DFT results

Compound	Space group	Case	Method	Remark	Result
CoAg3	P-6m2	+1% biaxial strain in the (0001) plane	EAM (force field)	-	energy relative to the unstrained cell 2.091 meV/atom; mean in-plane stress, positive in tension 2.079 GPa
pyrite-type ruthenium(IV) sulfide	-	(001)-plane biaxial strain: +0.75%	PET-OMat-S (machine-learned potential)	-	energy relative to the unstrained cell 2.235 meV/atom; mean in-plane stress, positive in tension 3.148 GPa
niobium monophosphide	I4_1md, no. 109	(001)-plane biaxial strain: +0.5%	MACE-MPA-0 (machine-learned potential)	-	energy relative to the unstrained cell 0.953 meV/atom; mean in-plane stress, positive in tension 1.948 GPa
Bi2Sb4Se2Te7	Cm, no. 8	(100)-plane biaxial strain: -1.5%	PET-MAD-S 1.6+D3(BJ) (machine-learned potential)	-	energy relative to the unstrained cell 2.786 meV/atom; mean in-plane stress, positive in tension -0.957 GPa
Cs5Cl3Br2	Cmmm	+2% uniaxial strain along [010]	vdW-DF-cx	-	energy relative to the unstrained cell 1.237 meV/atom; uniaxial stress, positive in tension 0.548 GPa
Co2Ru2NbTa	Imm2, no. 44	under uniaxial strain of -0.5% in the [010] direction	MACE-MPA-0 (machine-learned potential)	-	energy relative to the unstrained cell 0.270 meV/atom; uniaxial stress, positive in tension -1.162 GPa
AlSc3Zn2O8	R-3m, no. 166	(0001)-plane biaxial strain: -1%	PET-MAD-S 1.6 (machine-learned potential)	-	energy relative to the unstrained cell 2.514 meV/atom; mean in-plane stress, positive in tension -3.630 GPa
ordered Ga0.5Al1.5O3	Cm, no. 8	(001)-plane biaxial strain: -0.75%	DFT (PBEsol)	-	energy relative to the unstrained cell 1.356 meV/atom; mean in-plane stress, positive in tension -2.800 GPa
TlGaS2	-	sheet, +2% biaxial strain in its plane	DFT (PBEsol)	-	energy relative to the unstrained cell 5.446 meV/atom; mean in-plane stress, positive in tension 1.489 N/m
diantimony triselenide	-	isolated sheet, +4% uniaxial strain along the shortest lattice vector, other dimensions fixed	PET-MAD-S 1.6+D3(BJ) (machine-learned potential)	-	energy relative to the unstrained cell 7.920 meV/atom; uniaxial stress, positive in tension 1.589 N/m
HfZnF6	Fm-3m, no. 225	(110) plane strained biaxially by -3.6%, remaining dimensions unchanged	DFT (PBEsol)	-	energy relative to the unstrained cell 29.16 meV/atom; mean in-plane stress, positive in tension -8.935 GPa
Fe3Mn	C2/m, no. 12	+4.5% [001] uniaxial strain, lateral dimensions fixed	DFT (PBE)	doubtful	energy relative to the unstrained cell 28.80 meV/atom
Pb8HgAu	C222, no. 21	(010)-plane biaxial strain: +3%	DFT (PBE)	doubtful	energy relative to the unstrained cell 7.716 meV/atom
ordered Ta0.5Nb0.5P	Pc, no. 7	(001) plane strained biaxially by +3%, remaining dimensions unchanged	SevenNet-l3i5 (machine-learned potential)	-	energy relative to the unstrained cell 44.49 meV/atom; mean in-plane stress, positive in tension 13.87 GPa
MoTa	Cmmm, no. 65	(100)-plane biaxial strain: +2.25%	PET-OMat-S (machine-learned potential)	-	energy relative to the unstrained cell 16.86 meV/atom; mean in-plane stress, positive in tension 7.024 GPa
ordered Hf0.2Ti0.8N	I4/m, no. 87	under uniaxial strain of -2.4% in the [100] direction	GFN1-xTB (tight binding)	-	energy relative to the unstrained cell 5.060 meV/atom; uniaxial stress, positive in tension -7.645 GPa
TiNb3Al2C2	P-3m1	-2% biaxial strain in the (0001) plane	PET-OMAD-S (machine-learned potential)	-	energy relative to the unstrained cell 11.45 meV/atom; mean in-plane stress, positive in tension -6.764 GPa
lanthanum yttriate	P3m1, no. 156	(10-10)-plane biaxial strain: -1%	SevenNet-l3i5+D3(BJ) (machine-learned potential)	-	energy relative to the unstrained cell 0.668 meV/atom; mean in-plane stress, positive in tension -0.731 GPa
GeSi2O6	C222, no. 21	(001)-plane biaxial strain: -1%	PET-MAD-S 1.6 (machine-learned potential)	-	energy relative to the unstrained cell 1.111 meV/atom; mean in-plane stress, positive in tension -1.217 GPa
ordered Hf0.5Ti0.5B	Pmc2_1, no. 26	under uniaxial strain of +1% in the [100] direction	PET-MAD-S 1.6 (machine-learned potential)	-	energy relative to the unstrained cell 1.453 meV/atom; uniaxial stress, positive in tension 3.965 GPa
AgCoO2	R-3m	+4.5% shear strain between [0001] and [11-20]	DFT (PBE)	-	energy relative to the unstrained cell 1.471 meV/atom; shear stress 0.923 GPa
ZnCuMg	Imma, no. 74	under uniaxial strain of +2% in the [100] direction	DFT (PBEsol)	doubtful	energy relative to the unstrained cell 2.639 meV/atom
Nb2Ta2Li3NaO12	Cm, no. 8	(001)-plane biaxial strain: +1.5%	CHGNet 0.3.0+D3(BJ) (machine-learned potential)	-	energy relative to the unstrained cell 2.430 meV/atom; mean in-plane stress, positive in tension 1.642 GPa
ordered Ge0.75Si0.25	P6_3mc, no. 186	[0001]–[1-100] shear strain: +3%	PET-MAD-S 1.6 (machine-learned potential)	-	energy relative to the unstrained cell 2.114 meV/atom; shear stress 1.067 GPa